aluminium nitride, O(N)-Y(Al) associate, 0 charge state, S = 1/2, symmetry close to C1 by PBEsol on HSE06 geometries (remark: this charge is never the stable one) → net spin magnetization summed over all Al sites 0.43 electrons, net spin magnetization summed over all N sites 0.30 electrons, net spin magnetization summed over all O sites 0.07 electrons, net spin magnetization summed over all Y sites 0.19 electrons
α-aluminium oxide (space group #167), C(O)-Zn(Al) associate, 0 charge state, S = 1/2, symmetry close to C1 by PBEsol on HSE06 geometries (remark: this charge is never the stable one) → net spin magnetization summed over all Al sites 0.07 electrons, net spin magnetization summed over all C sites 0.63 electrons, net spin magnetization summed over all O sites 0.25 electrons, net spin magnetization summed over all Zn sites 0.04 electrons